DFT-r2SCAN run on Hf3Fe2Ga6 (Pmmn) finished: mean Bader charge (Hf) = 1.38 e, mean Bader charge (Fe) = -0.16 e, mean Bader charge (Ga) = -0.64 e
DFT-r2SCAN run on PdSSc3 (Cmcm, orthorhombic) finished: mean Bader charge (Sc) = 1.43 e, mean Bader charge (Pd) = -2.58 e, mean Bader charge (S) = -1.73 e
DFT-r2SCAN run on GaIrSr4 (C2/c, monoclinic) finished: mean Bader charge (Sr) = 1.14 e, mean Bader charge (Ir) = -2.06 e, mean Bader charge (Ga) = -2.50 e
DFT-r2SCAN run on CaNiGe (P4/nmm) finished: mean Bader charge (Ca) = 1.33 e, mean Bader charge (Ni) = -0.37 e, mean Bader charge (Ge) = -0.96 e
DFT-r2SCAN run on Ba2Si5Sr2Zn3 (P-6m2, hexagonal) finished: mean Bader charge (Ba) = 1.20 e, mean Bader charge (Sr) = 1.40 e, mean Bader charge (Zn) = -0.20 e, mean Bader charge (Si) = -0.92 e
DFT-r2SCAN run on Au5Sr (P6/mmm, hexagonal) finished: mean Bader charge (Sr) = 1.51 e, mean Bader charge (Au) = -0.30 e
DFT-r2SCAN run on CdO7P2Tl2 (C2/c, monoclinic) finished: mean Bader charge (Tl) = 0.82 e, mean Bader charge (Cd) = 1.49 e, mean Bader charge (P) = 3.85 e, mean Bader charge (O) = -1.55 e
DFT-r2SCAN run on Ce2Li3PuS6 (C2/m, monoclinic) finished: mean Bader charge (Li) = 0.91 e, mean Bader charge (Ce) = 1.86 e, mean Bader charge (Pu) = 1.81 e, mean Bader charge (S) = -1.38 e
DFT-r2SCAN run on Ba2CrNbS6 (C2/m, monoclinic) finished: mean Bader charge (Ba) = 1.55 e, mean Bader charge (Cr) = 1.40 e, mean Bader charge (Nb) = 2.07 e, mean Bader charge (S) = -1.09 e
r2SCAN+rVV10 run on Ba2H6O6Pb (R-3, rhombohedral) finished: mean Bader charge (Ba) = 1.64 e, mean Bader charge (Pb) = 1.34 e, mean Bader charge (O) = -1.34 e, mean Bader charge (H) = 0.57 e
r2SCAN+rVV10 run on NbSn2TaTe4 (P-6m2, hexagonal) finished: mean Bader charge (Sn) = 0.24 e, mean Bader charge (Ta) = 1.20 e, mean Bader charge (Nb) = 1.10 e, mean Bader charge (Te) = -0.69 e
r2SCAN+U run on sidorenkite (CMnNa3O7P) finished: mean Bader charge (Na) = 0.89 e, mean Bader charge (Mn) = 1.57 e, mean Bader charge (C) = 2.33 e, mean Bader charge (P) = 3.86 e, mean Bader charge (O) = -1.49 e